Computed values

GaPtZr [P6̄2m, No. 189] (at the r2SCAN equilibrium geometry) was studied in r2SCAN + Boltzmann transport with a constant mean free path (remark: not checked against measurements), where its transverse orbital magnetoresistance Δρ/ρ (averaged over three axes, with field times mean free path at 100 T nm) equals 0.91 %, its transverse orbital magnetoresistance Δρ/ρ (averaged over three axes, with field times mean free path at 1000 T nm) equals 45 %, its longitudinal orbital magnetoresistance Δρ/ρ (averaged over three axes, with field times mean free path at 100 T nm) equals 0.64 % and its longitudinal orbital magnetoresistance Δρ/ρ (averaged over three axes, with field times mean free path at 1000 T nm) equals 25 %. the gas-phase ion-pair formation e⁻ + Rh(NH2) → Rh⁺ + NH2⁻ + e⁻ was studied in ωB97M-V//ωB97X-D3(BJ) (remark: not checked against measurements; an atom's spin-orbit lowering may be too small), where its thermochemical threshold energy at 0 K equals 9.17 eV. a vacuum-separated ZrO₂ (100) slab containing 6 cation planes and constructed from the non-centrosymmetric orthorhombic structure (space group Pca2_1) (polar axis along c, 3 H₂O adsorbed on each surface per 26 Å² cell) was studied in r2SCAN on r2SCAN+rVV10 geometries (remark: not checked against measurements), where its energy relative to the bulk monoclinic (P21/c) phase and free H2O at 0 K equals -85.2 meV per cation and its energy of the crystal that it was cut from relative to the bulk monoclinic (P21/c) phase equals 50.0 meV per cation. the reaction MoH2(EtCp)2(g) + 4 CH3CH(CH3)OH(g) → Mo(s) + 4 CH3C(CH3)O(g) + 7 C2H4(g) was studied in optB88-vdW//rev-vdW-DF2 (remark: this method missed its lab check, putting depositions too far uphill), where its electronic reaction energy equals 5.03 eV, its reaction free energy with each gas at 1 bar (200 °C) equals -0.70 eV, its reaction free energy with each gas at 1 bar (300 °C) equals -1.78 eV and its reaction free energy with each gas at 1 bar (400 °C) equals -2.85 eV.